Compound, System, Method, Remark, Result
interstitial molecular N2 in amorphous In-Ga-Zn-O with In:Ga:Zn of 1:4:1, "at a site beside a void where it rests at charge 0 as an N2 molecule, with N bonded to no metal, and N bonded to no metal, Fermi level at the conduction band minimum, against N2 gas", DFT (r2SCAN), a learned potential made the glass; not checked against measurements; without dispersion; one site in one model, formation energy at charge 0 1.23 eV
CH2C(C)CH adsorbed on Ru(0001) precovered with 3.9 O per nm², 1.02 nm² cell, RPBE//rev-vdW-DF2, the same calculation in rev-vdW-DF2 missed its lab check on clean surfaces, formation energy w.r.t. CH4(g) + H2(g) 6.19 eV; ΔE_ads relative to the clean surface (positive = weaker adsorption) 0.78 eV
CH3NH adsorbed on C49 TiSi2(021) with Si termination (a < c < b setting), -, RPBE//rev-vdW-DF2, the same calculation in rev-vdW-DF2 missed its lab check, "formation energy referenced to gas-phase CH4, NH3 and H2 0.33 eV"
interstitial water molecule (undissociated or as an OH pair) in a-InGaZnO4, "at a site beside a void where it rests at charge 0 as two hydroxyls, with O bonded to Zn at 2.03 Å, Zn at 2.20 Å, In at 2.29 Å, and O bonded to In at 2.18 Å, In at 2.19 Å, Fermi level at the conduction band minimum, against water vapour", hybrid DFT (HSE06), "a learned potential made the glass; not checked against measurements, and a related check on crystals missed; without dispersion; one site in one model", formation energy at charge 0 -1.17 eV